Calculations on Sr2PbGeO4 (space group Pmm2) with HSE06 (remark: doubtful: it includes the strain energy of another functional's geometry) yield a formation energy referenced to the Pmmn phases of SrGeO2 and SrPbO2 of -0.480 meV atom⁻¹.